First-principles data

crystal & space group & case & functional & result \\
\hline
cubic MgNSr$_3$ & Pm$\bar{3}$m, #221 & - & hybrid DFT (HSE06) & electronic density of states near the Fermi level (within about 0.4 eV) 0.608 states/eV per atom \\
rhombohedral Cl$_6$MoNa & R$\bar{3}$, #148 & neutral interstitial Cl, supercell of 32 atoms & DFT (r2SCAN) & electronic density of states near the Fermi level (within about 0.4 eV) 0.307 states/eV per atom; spin polarization around the Fermi energy 94.14 %; net spin magnetic moment per cell 2.999 Bohr magnetons; maximum site-projected spin moment 0.925 Bohr magnetons \\
monoclinic C$_3$Hf$_4$N$_3$Nb$_2$ & P2/m, #10 & neutral interstitial C, supercell of 24 atoms & r²SCAN+D3(BJ) & electronic density of states near the Fermi level (within about 0.4 eV) 0.267 states/eV per atom \\
layered perovskite Sr2RuO4 & I4/mmm & Cl substituting for O (next to 2 Ru), 25% Cl & HISS & electronic density of states near the Fermi level (within about 0.4 eV) 0.097 states/eV per atom \\